DFT results

r2SCAN meta-GGA predicts that a (100)-oriented K2HgSnS4 surface (I-42m) has a surface energy of 0.24 J/m2.
r2SCAN meta-GGA gives schiavinatoite (NbBO4) a shear modulus of 158 GPa and a Young's modulus of 399 GPa.
r2SCAN meta-GGA predicts that Co3Ni (Pm-3m) has a density of 9.14 g/cm³, an energy above competing phases of 14 meV/atom, a cohesive energy of 4.72 eV/atom and a states at Fermi level of 0.73 per eV per atom.
r2SCAN meta-GGA predicts that a (101)-oriented MnFe5 surface (P4/mmm) has a surface energy of 2.30 J/m2.
r2SCAN meta-GGA gives Cu4GaSn (P-6m2) a net moment of 0.00 μB/atom.
r2SCAN+U+rVV10 predicts that Ni7(PO4)6 (P-1) has an energy of formation of -1.84 eV/atom.
r2SCAN meta-GGA predicts that a (111)-oriented Nd2MnGa6 surface (Fm-3m) has a surface energy of 1.21 J/m2.
a learned potential, quasi-harmonic to first order, on a structure that the potential relaxed and DFT didn't gives Hf2ZrSi2 (Pmc21) a thermal expansion along c at 300 K by a learned potential of 6.3 10⁻⁶/K.
r2SCAN0 gives KBaP3O9·3H2O (P-1) a calculated band gap of 8.31 eV.
r2SCAN meta-GGA gives AgGaTeSe (I212121) a bulk modulus of 50 GPa.
r2SCAN meta-GGA predicts that a (110)-oriented α-Ta3Ge surface has a work function of 3.87 eV.
r2SCAN meta-GGA predicts that a (20-21)-oriented Ti2GaC MAX phase surface has a surface energy of 2.13 J/m2.
HSE06 fit to orders, Monte Carlo gives Ba3FeSbO7 (Cmcm) (transition: Néel) a Néel temperature by the fit to orders in HSE06 of 27 K.
G0W0 with the Bethe-Salpeter equation (from r2SCAN) gives ZrSnO4 (P2/c) an energy of the lowest direct exciton by G0W0 and the Bethe-Salpeter equation of 5.25 eV and a calculated binding energy of the exciton that the optical gap counts of 0.55 eV.
DFT (PBEsol) predicts that Co2Al5 (P63/mmc) has a calculated band gap of 0.00 eV.
r2SCAN meta-GGA predicts that SiO2 (Cm) has a density of 1.77 g/cm³, an energy above competing phases of 21 meV/atom and a cohesive energy of 6.45 eV/atom. Experiment gives SiO2 (amorphous, fused quartz) a density of 2200 kg/m³ (298 K). Experiment gives SiO2 (quartz, P3121) a cohesive energy of 6.27 eV per atom.
r2SCAN meta-GGA gives Gd3YO6 (R-3) a calculated band gap of 4.32 eV.
r2SCAN meta-GGA predicts that FeRh5Al6 (P-3m1) has a net moment of 0.03 μB/atom.
HSE06 hybrid DFT predicts that CsAsCl4 (Pbcm) has a calculated least direct gap of 4.30 eV.
r2SCAN+rVV10 predicts that MoTeSe (P-3m1) has an energy of formation of -0.50 eV/atom.
r2SCAN+rVV10 gives GaAlTe3 (Cc) a bulk modulus of 31 GPa.
r2SCAN meta-GGA gives a (110)-oriented ZnBeO2 surface (Pna21) a surface energy of 1.33 J/m2.
r2SCAN meta-GGA gives a (010)-oriented Cs3NaPb4 surface (Cmcm) a surface energy of 0.19 J/m2.
rev-vdW-DF2 gives Bi3InSe6 (R3m) a density of 7.17 g/cm³ and an energy above competing phases of 1 meV/atom.